First-principles data

- clean RuAl(110), C atom (in C8H24N4Ta; bonded to 3 H and N; one of 8 alike) of reacted Ta(NMe2)5 (split into C8H24N4Ta (on Al and Ru), C2H5N (on Al and Ru) and H (on Ru)), adsorbate coverage of 1.00 per nm²: r2SCAN ΔSCF on r2SCAN+rVV10 geometries (remark: not checked against measurements; other products may be lower) shift in carbon 1s binding energy from that of carbon bonded to 3 H and N in gaseous pentakis(dimethylamino)tantalum, after addition of the adsorbate-free surface's work function -0.39 eV, initial-state part of the C 1s shift (relative to C bonded to 3 H and N in gaseous Ta(NMe2)5, after adding the adsorbate-free surface's work function) 1.76 eV, final-state (screening) part of the C 1s shift (relative to C bonded to 3 H and N in gaseous Ta(NMe2)5, after adding the adsorbate-free surface's work function) -2.15 eV
- dissociative attachment process e + SiH3(NiPr2) → H + SiH2(NiPr2)⁻ in the gas phase: ωB97M-V//ωB97X-D3(BJ) (remark: not checked against measurements) thermochemical threshold at 0 K 2.63 eV
- zinc-blende BN, P in an interstitial position, best-case growth conditions for incorporation, μ_P = 0 eV with the elemental standard state as zero: r2SCAN with HSE06 band edges (remark: a lower state may be missing; an unsure finite-size correction; not checked against measurements) defect formation energy ΔHD,q (q = +2, EF = EV) 10.32 eV
- substitutional F on the O site in amorphous In-Ga-O (In:Ga = 2:1), mean over sites, EF = Ec, versus ½F2 and ½O2: HSE06 (relaxed in HSE06) (remark: a learned potential made the glass; not checked against measurements) formation energy in charge state +1 -1.07 eV
- decomposition of surface-bound CoO(CH2CHCH2) to surface-bound Co(CH2CHCH2) and oxygen adatom on Co(0001): RPBE//rev-vdW-DF2 energy barrier for the surface reaction from the adsorbed initial state 0.43 eV
- ZnO, Hf incorporated on the Zn sublattice, q = +2: PBEsol shortest Hf–O distance around Hf (×4) 1.96 Å, force constant k of the Hf–O stretch (4 nearest O atoms) 17.1 eV/Å²
- elementary step CH3N(CH3)CHC(CH3)O* → CH3N(CH)CH3* + CH3CO* on Ni-terminated δ-phase Ni2Si(100) (b < a < c setting): r2SCAN+rVV10//rev-vdW-DF2 (remark: the same calculation in rev-vdW-DF2 missed its lab check) energy barrier for the surface reaction from the adsorbed initial state 1.38 eV
- the gas-phase dissociative electron attachment e⁻ + PhCF3 → C7H5F2⁻ (SMILES F[C](F)c1ccccc1) + F, parent molecule: trifluoromethylbenzene: ωB97M-V//ωB97X-D3(BJ) (remark: not checked against measurements) thermochemical threshold at 0 K 4.08 eV
- Al(CH3)F* → AlF* + CH3* on Al/Rh-terminated RhAl(110): harmonic transition-state theory on r2SCAN+rVV10//rev-vdW-DF2 (remark: the same calculation in rev-vdW-DF2 missed its lab check on barriers) log₁₀ of the forward rate constant kf (s⁻¹) at 200 °C 5.5, log₁₀ of the forward rate constant kf (s⁻¹) at 300 °C 6.8, log₁₀ of the forward rate constant kf (s⁻¹) at 400 °C 7.7, log10 of the site-normalized backward rate constant in s⁻¹ at unit coverages, 300 °C 7.6
- Ru(acac)3-based thermal ALD of ruthenium on ruthenium (10-15) with SiH4 as the reactant gas, doses: 10 Pa for 2 s then 100 Pa for 10 s, with 5 s purges, acac: acetylacetonate: a mean-field microkinetic model on r2SCAN+rVV10//rev-vdW-DF2 (worse than guessing on published processes) (remark: this model missed its lab check; every site acts as a step edge in the model; the precursor already loosens a ligand as it lands; the model has no sink for the precursor's carbon, so any that stays limits growth; saturation is unsure, as dense layers rebuild the surface; no growth of Ru, with solid Ru2Si3 favoured; that may be false, as this functional puts deposition too far uphill) net number of Ru atoms deposited per unit area per cycle at 200 °C 0.00 atoms/nm², net number of Ru atoms deposited per unit area per cycle at 300 °C 0.00 atoms/nm², net number of Ru atoms deposited per unit area per cycle at 400 °C 0.00 atoms/nm²
- beta-Si3N4 in No. 176, Ir in an interstitial position, μ_tot(q = -1) = 0 μB, μ_tot(q = -2) = 1 μB: r2SCAN (remark: one charge is never the lowest (negative U); from an extrapolated curve; such barriers missed their lab check, and real ones can be far lower) Marcus barrier for electron capture in charge state -1 0.09 eV, nonradiative hole capture barrier in the Marcus approximation, charge state -2 before capture 1.06 eV
- VCl4 adsorbed on α-cristobalite SiO2(101) with 4.9 single silanols per nm², coverage 0.61 per nm², intact: r2SCAN+rVV10 (remark: this method missed its lab check) ΔE_ads (negative means binding) -0.65 eV
- dissociation of adsorbed CH2CHCHC into CHCHCHC* and H* on Si-terminated t-WSi2(112) (tetragonal): harmonic transition-state theory on optB88-vdW//rev-vdW-DF2 (remark: the same calculation in rev-vdW-DF2 missed its lab check on barriers) log10 of the site-normalized backward rate constant in s⁻¹ at unit coverages, 300 °C 3.3
- pair of neutral Ar and Zr atoms in vacuum, interaction energy as a fraction of the bare internuclear repulsion, lowest state identified: scalar-relativistic r2SCAN (remark: not checked against measurements; r2SCAN's free Zr atom has a configuration that isn't the lowest in CCSD(T)) screening function Φ(R = 1.6 Å) 0.00217, screening function Φ(R = 1.8 Å) 0.00115, screening function Φ(R = 2 Å) 0.000599, screening function Φ(R = 2.2 Å) 0.000290, screening function Φ(R = 2.4 Å) 0.000129, screening function Φ(R = 2.6 Å) 5.24e-05
- clean NiAl(110), Co atom (bonded to 7 C, and to Al of the surface) of intact adsorbed CoCp(CO)2, adsorbate coverage of 1.08 per nm²: PBEsol ΔSCF on r2SCAN+rVV10 geometries (remark: not checked against measurements; less sure for a transition metal in a compound) core-level Co 2p3/2 binding-energy shift (relative to Co bonded to 7 C in gaseous CoCp(CO)2, after adding the adsorbate-free surface's work function) -2.53 eV
- gas-phase reaction Ir(EtCp)(chd) + H2 → IrH(chd) + EtCpH, chd: 1,3-cyclohexadiene: transition-state theory on r2SCAN-D4//PBE0-D3(BJ) (remark: not checked against measurements; the saddle lies below the separated products; oxidative addition wasn't searched) log10 of the pseudo-first-order rate constant in s⁻¹ at 100 Pa of co-reactant and 200 °C -15.1, log10 of the pseudo-first-order rate constant in s⁻¹ at 100 Pa of co-reactant and 300 °C -10.6, log10 of the pseudo-first-order rate constant in s⁻¹ at 100 Pa of co-reactant and 400 °C -7.5